Computed values

When amorphous 23.5Al₂O₃·45.7TiO₂·23.5HfO₂·7.4ZrO₂ is calculated with r2SCAN+rVV10 (remark: a learned potential made the glass), the density is 5.014 g/cm^3, the modulus of elasticity is 139 GPa, the avg. CN of cations is 5.49, the average bond length is 1.956 angstrom and the formation energy is -3.38 eV/atom.

When amorphous 61.8TiO₂·33.5GeO₂·4.7Al₂O₃ is calculated with r2SCAN+rVV10 (remark: a learned potential made the glass), the density is 3.909 g/cm^3, the modulus of elasticity is 97.6 GPa, the avg. CN of cations is 5.00, the average bond length is 1.874 angstrom and the formation energy is -2.76 eV/atom.

When a-Al₀.₅₇Hf₀.₄₃O₁.₄₂₄N₀.₁₉₄ is calculated with r2SCAN+rVV10 (remark: a learned potential made the glass), the density is 6.424 g/cm^3, the modulus of elasticity is 161 GPa, the avg. CN of cations is 5.19, the average bond length is 1.973 angstrom and the formation energy is -3.18 eV/atom.

We ran r2SCAN+rVV10 on a-Si₂₆As₁₄Te₄₈S₁₂ (remark: a learned potential made the glass) and found that its density is 4.100 g/cm^3, its modulus of elasticity is 16.7 GPa, its mean number of nearest neighbours is 2.67, its average bond length is 2.473 angstrom and its formation energy is -0.0797 eV/atom.

When amorphous La50Hf29Zr21 oxide is calculated with r2SCAN+rVV10 (remark: a learned potential made the glass), the density is 6.972 g/cm^3, the modulus of elasticity is 105 GPa, the avg. CN of cations is 6.64, the average bond length is 2.318 angstrom and the formation energy is -3.75 eV/atom.

When amorphous 63.4HfO₂·27.3TiO₂·9.3Y₂O₃ is calculated with r2SCAN+rVV10 (remark: a learned potential made the glass), the density is 7.444 g/cm^3, the modulus of elasticity is 133 GPa, the avg. CN of cations is 6.22, the average bond length is 2.107 angstrom and the formation energy is -3.67 eV/atom.

When a-Ge₂₀As₂₁P₁₅Te₄₄ is calculated with r2SCAN+rVV10 (remark: a learned potential made the glass), the density is 5.057 g/cm^3, the modulus of elasticity is 25.1 GPa, the mean number of nearest neighbours is 2.81, the average bond length is 2.564 angstrom and the formation energy is 0.102 eV/atom.

When amorphous 73.7SnO₂·11.7Ga₂O₃·14.5ZnO is calculated with r2SCAN+rVV10 (remark: a learned potential made the glass), the density is 6.283 g/cm^3, the modulus of elasticity is 131 GPa, the avg. CN of cations is 5.48, the average bond length is 2.030 angstrom and the formation energy is -1.77 eV/atom.